Within RPBE//rev-vdW-DF2, Ni(PF3)4(ads) on (Ni,Si)-terminated NiSi(111) with PF3(ads) already present at 1.9 nm⁻² (surface cell area 1.54 nm²) (remark: the same calculation in rev-vdW-DF2 missed its lab check on clean surfaces) is found to have an adsorption energy (negative if bound) of 0.34 eV and a change in adsorption energy from the clean surface (positive if weaker) of 0.09 eV.

Randomly distributed Zn_Ir substitutional defects in Ir [Fm-3m] (concentration of 12.0 per 100 host sites) was studied in r2SCAN on PBEsol geometries, where its rough share of the projected density of states at the Fermi level (on Ir) equals 98 % and its rough share of the projected density of states at the Fermi level (on Zn) equals 2 %.

The Nb–Hf complex (Nb_Zr–Hf_Zr) in baddeleyite (ZrO2) (net charge +1 e) was studied in r2SCAN, where its Bader charge of Zr (one atom 3.0 Å from the defect's centre) equals 2.67 e, its Bader charge of O (one atom 3.2 Å from the defect's centre) equals -1.30 e, its Bader charge of Zr (one atom 3.7 Å from the defect's centre) equals 2.67 e, its Bader charge of O (one atom 3.8 Å from the defect's centre) equals -1.22 e, its Bader charge of O (mean over 2 atoms 3.9 Å from the defect's centre) equals -1.33 e and its Bader charge of O (one atom 4.0 Å from the defect's centre) equals -1.32 e.

The Zr–S complex (Zr_Hf–S_O) in baddeleyite-type HfO2 (charge 0, on the O site with 3 Hf at 2.04 to 2.14 Å, atom: Hf with 6 O at 2.04 to 2.33 Å and 1 S at 2.37 Å, 2.4 Å from the defect) was studied in r2SCAN ΔSCF (remark: such values missed their lab check, which had only other elements; the frozen core may make Hf's shifts 10 to 20% too large), where its core-level Hf 4f binding-energy shift (relative to the perfect crystal) equals -0.27 eV, its initial-state part of the Hf 4f shift (relative to the perfect crystal) equals -0.11 eV and its final-state (screening) part of the Hf 4f shift (relative to the perfect crystal) equals -0.16 eV.

The removal of one surface atom as SiF4(g) on α-quartz SiO2(10-10) with 7.6 vicinal silanols per nm², after replacing 5.3 OH per nm² by F (1.31 nm² cell) was studied in RPBE//r2SCAN+rVV10 (remark: not checked against measurements; an upper bound), where its removal energy (at the easiest site found, with any ligands taken from the surface) equals 3.63 eV.

Within HSE06 on r2SCAN geometries, Tl-doped 4H-SiC (P6₃mc, 3.0×10²¹ cm⁻³, 6.25% of C sites substituted) (periodic supercell, dopant charge state q = 0, h site next to 4 Si, undoped r2SCAN cell parameters, site point group 3m, SOC not included) (remark: not checked against measurements; the structure may be peculiar to so small a cell; another form is close in energy, and other methods may prefer it; the conduction band edge is ill-defined) is found to have a shift on doping of the lowest level into which the conduction band edge splits of -3.211 eV, a spectral weight of the lowest level into which the conduction band edge splits of 10 %, a shift on doping of the second-lowest level into which the conduction band edge splits of 0.012 eV, a spectral weight of the second-lowest level into which the conduction band edge splits of 13 %, a shift on doping of the third-lowest level into which the conduction band edge splits of 0.277 eV and a spectral weight of the third-lowest level into which the conduction band edge splits of 33 %.

the reaction Ru(dmbd)(CO)3* → Ru(dmbd)(CO)2* + CO* on Ru(10-15) precovered with 11.8 H per nm² (1.69 nm² cell, dmbd: 2,3-dimethylbutadiene) was studied in harmonic transition-state theory on rev-vdW-DF2 (remark: this method missed its lab check on clean surfaces' barriers; an adsorbed state may be short-lived; it may split as it lands; may be too fast, as any rise to the separated fragments isn't counted), where its log10 of the forward rate constant in s⁻¹ (200 °C) equals 10.1, its log10 of the forward rate constant in s⁻¹ (300 °C) equals 10.5 and its log10 of the forward rate constant in s⁻¹ (400 °C) equals 10.7.

A self-supporting film (orientation (100), thickness 0.8 nm) of AuAl2 [Fm-3m] (5-atomic-layer slab, Al termination on both surfaces, 300 K, current ∥ [011]) was studied in RPBE on rescaled r2SCAN geometries (remark: not checked against measurements), where its ballistic conductance per width (Fermi level shifted by -0.2 eV) equals 9.20 G₀/nm, its ballistic conductance per width (Fermi level shifted by -0.1 eV) equals 9.93 G₀/nm, its ballistic conductance per width (Fermi level shifted by +0.1 eV) equals 9.94 G₀/nm and its ballistic conductance per width (Fermi level shifted by +0.2 eV) equals 9.84 G₀/nm.

Within HSE06 ΔSCF on r2SCAN+rVV10 geometries, a surface Ge atom (bonded to H and 2 Ge, and to F of the adsorbate; 0.1 Å above the adsorbate-free surface's top heavy atom; one of 2 alike) beside reacted XeF2 (split into Xe (with no bond to the surface) and 2 × F (on Ge)) on (2×1)-reconstructed Ge(100) surface with each dimer atom capped by one H (adsorbate coverage of 0.78 per nm²) (remark: its lab check passed, but had no case like this; a 3p hole stands in for the 3d one; other products may be lower) is found to have a core-level Ge 3d5/2 binding energy (from the vacuum level of the adsorbate-free surface, calibrated to one measured line) of 34.59 eV and a core-level Ge 3d5/2 binding-energy shift (relative to the substrate's own line) of 0.89 eV.

The band of the rock of CH3 bonded to C (mixed with the twist of CH2 bonded to C and Zn; the 3rd highest in wavenumber of 4 such; 3 modes per cell) at the reacting site after the step ZnEt2 → ZnEt* + Et* on clean (111) surface of rhodium (cell area 1.0 nm²) was studied in r2SCAN+rVV10 (remark: the product may have lower forms), where its share of the named motion in the band equals 55 %.

An O atom (bonded to 3 In and 1 Zn; 3.75 Å from the defect) at an O vacancy with two H 4.3 Å away (charge 0; as two H on metals; the missing O was bonded to 4 In; the metals nearest to the vacant site are In at 2.2 Å, In at 2.7 Å, In at 2.7 Å, In at 2.9 Å and Zn at 3.0 Å) in amorphous In-Zn-O with In:Zn = 1:2 was studied in r2SCAN (remark: not checked against measurements; a learned potential made the glass; includes a lasting rearrangement of the glass; with the core hole its sign may differ), where its initial-state O 1s binding-energy shift (relative to its element's mean in the defect-free film) equals -0.03 eV and its initial-state O 1s binding-energy shift (relative to the same atom without the defect) equals -0.06 eV.

Within optB88-vdW//rev-vdW-DF2, the reaction NH3* → NH2* + H* on Mo(110) precovered with 1.1 PhMe per nm² (1.75 nm² cell) (remark: the same calculation in rev-vdW-DF2 missed its lab check on clean surfaces' barriers; the clean surface's cell may differ in width) is found to have an energy of the transition state less that on the clean surface, both relative to the gas of 0.08 eV.

Within PW6B95-D3(BJ)//ωB97X-D3(BJ), the gas-phase oxidative addition of GeH4 to CuCl to form CuH(GeH3)Cl (remark: the same calculation in ωB97M-V missed its lab check on transition metals' reaction enthalpies; a species has a lower, rearranged form; a species is a high-lying triplet, not what would really form) is found to have a reaction enthalpy at 298 K of 170.2 kJ/mol.

Within DD-PBE0 on HSE06 geometries, interstitial Cl in diamond cubic Si [Fd-3m] (charge 0, spin 1/2, about C2 symmetry, nucleus: Si with 4 Si at 2.36 Å, 5.04 Å from the atom with the most spin, mean of 2 alike) (remark: the cell is far too small for this state; sensitive to the k-mesh) is found to have a net spin on the atom (in its Voronoi cell) of 0.004 electrons.

The band of the Si-N stretch of N bonded to two C and Si (one mode per cell) at the reacting site before the step O-H* + O-SiMe2(NMe2)* → (O)2SiMe2* + HNMe2 (earlier: SiMe2(NMe2)2 binds at O-H and loses NMe2 as HNMe2) on (0001)-oriented α-Al2O3 with a hydroxylated surface (15.3 bridging OH sites/nm²) (cell area 1.4 nm²) was studied in r2SCAN+rVV10, where its mean length of the stretching bonds equals 1.760 Å and its Cartesian force constant between the bond's two atoms (along the bond) equals 16.1 eV/Å².

A Ba substitutional on Al in alpha-AlF3 was studied in HSE06 (remark: this charge state isn't settled), where its distance from the Ba atom to its nearest neighbour, F (charge +3) equals 2.43 Å, its displacement of the Ba atom from the lattice site (charge +3) equals 1.41 Å, its distance from the Ba atom to its nearest neighbour, F (charge +1) equals 2.35 Å, its displacement of the Ba atom from the lattice site (charge +1) equals 0.49 Å, its distance from the Ba atom to its nearest neighbour, F (charge 0) equals 2.35 Å and its displacement of the Ba atom from the lattice site (charge 0) equals 0.75 Å.

The F–B complex (F_i–B_Si) in 4H-SiC [P63mc] (4H polytype, charge -1, spin 1/2, on the quasi-cubic site of Si, about C1 symmetry, nucleus: F with 1 B at 1.39 Å, part of the defect, 1.9 Å from the atom with the most spin) was studied in PBEsol on HSE06 geometries (remark: this charge is never the stable one; in a test radical the isotropic part was over 25% off the all-electron value), where its isotropic ¹⁹F hyperfine coupling a equals 1102 MHz and its axial ¹⁹F hyperfine coupling b (A∥ = a + 2b) equals 126 MHz.

Within B3LYP-D4/C-PCM, TS2 of HO2⁻-mediated oxidation of the Si-Si bond in the Si(SiH3)F2-SiH3 cluster (silicon model) in aqueous solution (4 further explicit waters, etchant at 1 mol/L, multistep oxidation; at this point: Si-O forms, Si-Si breaks, O-O breaks and H transfer) is found to have a Si-Si distance (bond to the leaving group) of 2.483 Å and a magnitude of the imaginary frequency of 414 cm-1.

Within r2SCAN+rVV10//rev-vdW-DF2, RuF5* → RuF4* + F* on a RuSi(110) slab (CsCl type, Ru/Si-terminated) with a preadsorbed Si coverage of 14.4 nm⁻² (surface cell area 0.97 nm²) (remark: the same calculation in rev-vdW-DF2 missed its lab check on clean surfaces' barriers; an adsorbed state may be short-lived; it may split as it lands; no saddle was found on the path; further bonds break past the saddle) is found to have an energy of the proposed path's top above the adsorbed reactant of 0.00 eV.

Within HISS, interstitial H atom in the vicinity of the a-HfO2/a-In2O3 interface (site in a-HfO2 at 3.4 Å from interface no. 1, bound to 1 O in the +1 state and to 2 Hf in the -1 state) (remark: one site in one model; shallow levels aren't counted; its depth differs with its charge) is found to have a stable charge across the gap of amorphous In2O3 of 1 e.

Within LAK on r2SCAN geometries, an In atom (bonded to 6 O; 3.95 Å from the defect) at an O vacancy with one H 2.6 Å away (charge -1; as H on metal; the missing O was bonded to 4 In; the metals nearest to the vacant site are In at 1.8 Å, In at 2.1 Å, In at 2.3 Å, In at 3.0 Å and In at 3.9 Å) in amorphous In2O3 (a-In2O3) (remark: such values missed their lab check, which had only other elements; a learned potential made the glass; it may ionize in a larger cell; metals trap two of the electrons, and in HSE06 such forms are almost never as stable as charge +1) is found to have a quadrupole coupling C_Q of ¹¹⁵In of -137 MHz.

the gas-phase dissociation Nb(iPr)F4⁺ → Nb(iPr)F3 + F⁺ was studied in ωB97M-V//ωB97X-D3(BJ) (remark: not checked against measurements), where its dissociation energy at 0 K equals 13.78 eV.

a bilayer of WSiGeN4 (N-Si-N-W-N-Ge-N from the bottom) on WSiGeN4 (N-Ge-N-W-N-Si-N from the bottom) in AbBcBbA AbBcBbA stacking (stacking written from the bottom layer up, anion sites capitalized) was studied in HSE06-D3(BJ) on r2SCAN+rVV10 geometries (remark: not checked against measurements; sensitive to the layer spacing, which this method didn't relax), where its energy relative to AbBcBbA BcCaCcB stacking equals 99.18 meV per unit cell.

rock salt GaN with Ca on 12.5% of the cation sites and Sn on 12.5% of the cation sites (stress-free, one quasi-random Ga36Ca6Sn6N48 cell) was studied in HSE06 on r2SCAN+rVV10 geometries (remark: not checked against measurements), where its highest filled level relative to the wurtzite phase's (aligned at the anions) equals -0.35 eV and its lowest empty level relative to the wurtzite phase's (aligned at the anions) equals 0.18 eV.